{"compound": "Ga4Al3Sb2As5", "space_group": "Imm2, orthorhombic", "method": "PET-OMAD-S (machine-learned potential)", "θ_D from elastic constants [K]": 304.6}
{"compound": "CoF3", "space_group": "Pm-3m", "method": "DFT-PBEsol", "θ_D from elastic constants [K]": 516.9}
{"compound": "Na2MgCl2Br2", "space_group": "Cmmm, orthorhombic", "method": "DFT-r2SCAN", "θ_D from elastic constants [K]": 241.0}
{"compound": "Hf2MoCd", "space_group": "P4/mmm, tetragonal", "method": "DFT-PBEsol", "θ_D from elastic constants [K]": 254.6}
{"compound": "antiferroelectric KCN", "method": "vdW-DF3-opt1", "θ_D from elastic constants [K]": 235.2, "experiment": "KCN (NaCl type, Fm-3m): Debye temperature = 123 K (from elastic constants)"}
{"compound": "Cs2YScSe4", "space_group": "P-3m1", "method": "DFT-PBEsol", "θ_D from elastic constants [K]": 231.9}
{"compound": "In2Al4As3Sb3", "space_group": "P3m1, trigonal", "method": "DFT-r2SCAN", "θ_D from elastic constants [K]": 289.8}
{"compound": "Ni4Cu3In3", "space_group": "P2/m", "method": "DFT-PBEsol", "θ_D from elastic constants [K]": 273.0}
{"compound": "Bi6Se5", "space_group": "C2/m, monoclinic", "method": "DFT-PBEsol", "θ_D from elastic constants [K]": 154.4}
{"compound": "Ti2RhAl5", "space_group": "C2/m, monoclinic", "method": "DFT-HSE06", "θ_D from elastic constants [K]": 510.8}
{"compound": "NbRuMo4", "space_group": "Cmmm, orthorhombic", "method": "DFT-r2SCAN", "θ_D from elastic constants [K]": 431.9}
{"compound": "Ti3Se", "space_group": "Cmcm, orthorhombic", "method": "DFT-r2SCAN", "θ_D from elastic constants [K]": 452.9}
{"compound": "Y6FeAs2", "space_group": "P-62m, hexagonal", "method": "DFT (LDA)", "θ_D from elastic constants [K]": 290.0}
{"compound": "Ru2NiSn", "space_group": "P4/mmm, tetragonal", "method": "DFT-PBEsol", "θ_D from elastic constants [K]": 425.3}
{"compound": "MoPtGa", "space_group": "Cmmm, orthorhombic", "method": "DFT-PBEsol", "θ_D from elastic constants [K]": 271.0}
{"compound": "PbGeTeO6", "space_group": "P-6c2, hexagonal", "method": "DFT-PBEsol", "θ_D from elastic constants [K]": 359.1}
{"compound": "SrIn", "space_group": "P63/mmc", "method": "HSE12s", "θ_D from elastic constants [K]": 174.0}
{"compound": "SiGe2", "space_group": "C2221, orthorhombic", "method": "SevenNet-0 (machine-learned potential)", "θ_D from elastic constants [K]": 227.7}
{"compound": "PbZn2O3", "space_group": "Immm, orthorhombic", "system": "cell parameters taken from BaZn2O3", "method": "DFT-PBEsol", "θ_D from elastic constants [K]": 308.8}
{"compound": "Sc2ZrIn", "space_group": "P4/mmm, tetragonal", "method": "DFT-r2SCAN", "θ_D from elastic constants [K]": 338.5}
{"compound": "PbGeAs2O8", "space_group": "C2/m, monoclinic", "method": "DFT-r2SCAN", "θ_D from elastic constants [K]": 400.9}
{"compound": "MgNb3Ir2NiIn2", "space_group": "Amm2", "method": "DFT-PBEsol", "θ_D from elastic constants [K]": 347.5}
{"compound": "SrAsP2", "space_group": "P-1, triclinic", "system": "cell parameters taken from BaAsP2", "method": "DFT-r2SCAN", "θ_D from elastic constants [K]": 248.1}
{"compound": "Ce4Pt3AuIn2", "space_group": "Amm2, orthorhombic", "method": "DFT-PBEsol", "θ_D from elastic constants [K]": 214.8}
{"compound": "CdAt2", "space_group": "I-42d", "method": "HISS", "θ_D from elastic constants [K]": 71.01}
{"compound": "InGaN2", "space_group": "P3m1, trigonal", "method": "DFT-r2SCAN", "θ_D from elastic constants [K]": 467.9}
{"compound": "Cs4CdAs2", "space_group": "R-3m", "method": "DFT-r2SCAN", "θ_D from elastic constants [K]": 105.4}
{"compound": "Ca4As2HBr", "space_group": "R-3m, rhombohedral", "method": "PBEsol+D3", "θ_D from elastic constants [K]": 284.5}
{"compound": "RbZnP", "space_group": "P-6m2, hexagonal", "method": "BEEF-vdW", "θ_D from elastic constants [K]": 276.4}
{"compound": "Al2SSe2", "space_group": "I41md, tetragonal", "method": "DFT-PBEsol", "θ_D from elastic constants [K]": 227.5}
{"compound": "Sr2LuIn3O8", "space_group": "R-3m, rhombohedral", "method": "DFT-PBEsol", "θ_D from elastic constants [K]": 298.9}
{"compound": "Y3Li4Ge4", "space_group": "Immm", "method": "DFT-PBEsol", "θ_D from elastic constants [K]": 409.5}